Within r2SCAN, Mo4As (space group P4/nmm) is found to have an atomic volume of 16 Å³/atom.

PrPS (space group Pnma) was studied in r2SCAN, where its atomic volume equals 23 Å³/atom.

Within HSE06+D3, ZrS$_{2}$Br$_{2}$ (space group P$\bar{1}$) is found to have a calculated minimum direct energy gap of 2.26 eV, a theoretical density of 4.19 g/cm3 and an energy relative to competing phases of -7 meV/atom.

Pb$_{2}$PdBr$_{6}$ (space group P2$_{1}$/c) was studied in HSE06, where its calculated minimum direct energy gap equals 2.52 eV.